compound  case  functional  remark  BE(W 4f7/2) relative to the Fermi edge with single-line experimental calibration [eV]  W 4f7/2 CLS relative to the substrate component [eV]
adsorbate-free W(110)  surface W atom (bonded to 10 W, and to Br of the adsorbate; level with the adsorbate-free surface's top heavy atom; one of 4 alike) beside reacted HfBr4 (split into Br2Hf (on W) and 2 × Br (on W)), coverage 0.88 × 10¹⁴ cm⁻²  RPBE ΔSCF on r2SCAN+rVV10 geometries  its lab check passed, but had no case like this; other products may be lower  31.20  -0.19